{"compound": "BaO₃", "space_group": "No. 41", "method": "hybrid DFT (HSE06)", "theoretical bandgap energy [eV]": 4.3}
{"compound": "Zr₄SeS", "space_group": "No. 12", "method": "DFT (r2SCAN)", "S–neighbour distance averaged over the 6 closest atoms [Å]": 2.689, "Se–neighbour distance averaged over the 6 closest atoms [Å]": 2.736}
{"compound": "Mn3Al", "space_group": "Fm-3m", "method": "WC", "remark": "not the ground state", "theoretical bandgap energy [eV]": 0.0}
{"compound": "B₂NP", "space_group": "No. 31", "method": "DFT (PBEsol)", "compression modulus [GPa]": 228}